Calculations on Nd2Ni12As7 (P-6) with DFT-r2SCAN yield a volume per atom of 13.9 Å^3/atom.